NaMgCl3 (R-3), at 300 K by DFT-r2SCAN -> lattice thermal conductivity along the a axis within a single 100 nm grain 1.6 W/(m·K), intragranular κ_lat along the b axis (grain size 100 nm) 1.6 W/(m·K), lattice contribution to the thermal conductivity along c within one grain of size 100 nm 1.1 W/(m·K)
CaZrO₃ (calcium zirconium oxide) (Cmcm), temp. 600 K by DFT-r2SCAN -> lattice thermal conductivity along the a axis within a single 100 nm grain 5.2 W/(m·K), intragranular κ_lat along the b axis (grain size 100 nm) 1.7 W/(m·K), lattice contribution to the thermal conductivity along c within one grain of size 100 nm 2.8 W/(m·K)